First-principles data

formula  symmetry  theory  density of states at the Fermi energy [per eV per atom]
Bi2HfF11  Ibam  r2SCAN meta-GGA  0.22
Ca3Ag2Zn9  Immm  r2SCAN meta-GGA  0.36
TaNbWMn  F-43m  r2SCAN meta-GGA  0.42
Ba4ZnBi4  P4_2/nmc  r2SCAN+rVV10  0.77
Mg3Ga  P6_3/mmc  r2SCAN meta-GGA  0.42
Ag2Zn2Sn  P4/mbm  r2SCAN meta-GGA  0.32
Sc2RuCuGa4  Amm2  r2SCAN meta-GGA  0.52
UZrRh6  P4/mmm  r2SCAN meta-GGA  0.66
Ca2Zn  I4/mmm  r2SCAN meta-GGA  0.82
La4NiCu3  Pm  r2SCAN meta-GGA  0.96
SmPt2Ge2  P4/nmm  r2SCAN meta-GGA  0.49
Au4InSb  Cm  r2SCAN meta-GGA  0.26
AuSn  Cmcm  r2SCAN meta-GGA  0.43
ScWC2  P6_3/mmc  r2SCAN meta-GGA  0.74
Fe3NiRh4  Pmmm  r2SCAN meta-GGA  0.63
TlCr2SnO8  C2/m  r2SCAN+U  0.23